Computed values

- Lu2GeO5 (C2/c): r2SCAN magnetization M 0.00 μ_B/atom
- BaIn2Te4 (Cccm): r²SCAN+rVV10 formation energy -0.96 eV atom⁻¹
- magnesium vanadium oxide MgVO<sub>3</sub> (#63): r²SCAN+U bulk modulus K 120 GPa
- Sr2Pb (Pnma): HSE06 formation energy -0.65 eV atom⁻¹
- nickel manganese oxide Ni<sub>4</sub>MnO<sub>5</sub> (#166): r²SCAN+U E<sub>compound</sub> − E<sub>competing</sub> phases 9 meV per atom
- ternary skutterudite Ge<sub>3</sub>Ir<sub>2</sub>Se<sub>3</sub> (10-11) surface: r2SCAN γ<sub>surf</sub> 1.01 J/m2
- barium niobium telluride BaNb<sub>2</sub>Te<sub>4</sub> (#57): HSE06 calculated bandgap 0.94 eV
- Cs<sub>2</sub>AgIn<sub>2</sub>GaTe<sub>6</sub> (#15): r2SCAN mass density 5.01 g/cc, E<sub>compound</sub> − E<sub>competing</sub> phases -3 meV per atom, cohesive energy 2.87 eV atom⁻¹
- CdTiO3 (Pmc21): r²SCANh high-frequency dielectric constant 5.71, lowest optical phonon frequency at Γ 39 1/cm, highest optical phonon frequency for q → 0 including the nonanalytic term 802 1/cm
- Cs2RbCdGaTe4 (P212121), temperature: 300: r2SCAN max. principal κ<sub>L</sub> (300 K, BTE, r2SCAN) 0.31 W/(m K), directionally averaged lattice thermal conductivity κ<sub>l</sub> at 300 K for a monoisotopic composition (Peierls–Boltzmann equation, r2SCAN) 0.26 W/(m K), 4-phonon to total scattering rate ratio for heat-carrying modes (phonon BTE, r2SCAN, 300 K) 9.9 %, mean free path above which phonons carry half of the heat at 300 K (Boltzmann transport, r²SCAN) 10.8 nm, κ<sub>L</sub> along a at 300 K (BTE, r2SCAN) 0.22 W/(m K), phonon thermal conductivity along b at 300 K from r²SCAN Boltzmann transport calculations 0.31 W/(m K)
- lithium chromium vanadium oxide Li<sub>4</sub>CrV<sub>3</sub>O<sub>8</sub> (#166): r²SCAN+U shear modulus of elasticity 78 GPa, elastic modulus 196 GPa
- BaGeO<sub>3</sub> (#2): r2SCAN shear modulus of elasticity 25 GPa, elastic modulus 65 GPa
- LiPd2Be15 (P3m1): r2SCAN bulk modulus K 129 GPa
- sodium lithium tin telluride NaLiSn<sub>2</sub>Te<sub>3</sub> (#186): r²SCANh magnetization M 0.00 μ_B/atom
- Ca<sub>2</sub>OCl<sub>2</sub> (#72): r²SCAN, without spin-orbit coupling, over all directions conduction-band effective mass 0.71 mₑ
- chalcopyrite CdSiAs2 (I-42d): r²SCAN, of the electrons alone, at long wavelengths refractive index anisotropy (Δn) 0.018, refr. index 3.373
- ZnSiSe<sub>3</sub> (102) surface (#122): r²SCAN+rVV10 (remark: may be polar) γ<sub>surf</sub> 0.65 J/m2
- WMoSeS<sub>3</sub> (0001) surface (#156): r²SCAN+rVV10 γ<sub>surf</sub> 0.19 J/m2
- half-Heusler ScPtSb, gap: HSE06, wavelength: 230, period: 100, width: 30, height: 150: r²SCAN+rVV10 with the gap of HSE06, with independent particles Re(ñ) of the film at 230 nm 2.43, k<sub>film</sub>(230 nm) 1.75
- cesium telluride Cs<sub>8</sub>Te (#87), (310) face: r2SCAN work function Φ 1.90 eV
- CaO2 (C2/c): r2SCAN mass density 3.16 g/cc, E<sub>compound</sub> − E<sub>competing</sub> phases -2 meV per atom, cohesive energy 4.73 eV atom⁻¹; vs experiment: CaO2 (I4/mmm): density = 3.23 g/cm³
- chalcopyrite MgSnSb<sub>2</sub>, carriers: electrons: PBEsol, with HSE06's band energies electron mobility along the highest-mobility axis (full matrix elements) 740 cm² V⁻¹ s⁻¹, in-plane (basal) mobility of electrons in a uniaxial crystal 740 cm² V⁻¹ s⁻¹, μ<sub>e</sub> ∥ c in a uniaxial crystal 600 cm² V⁻¹ s⁻¹, electron weighted mobility μ<sub>w</sub> (mobility × DOS mass^(3/2)) 230 cm² V⁻¹ s⁻¹, electron transport lifetime τ<sub>tr</sub> 100 fs, thermopower magnitude at an electron density of 10¹⁸ cm⁻³ from the same model 350 uV/K
- cesium cadmium telluride Cs<sub>2</sub>Cd<sub>2</sub>Te<sub>3</sub> (#92): r²SCAN+rVV10 volume 41.2 Å^3/atom
- strontium chromium vanadium oxide Sr<sub>2</sub>CrVO<sub>6</sub> (#225): r²SCAN+U, with HSE06's ε∞ total (electronic + ionic) dielectric constant 37.9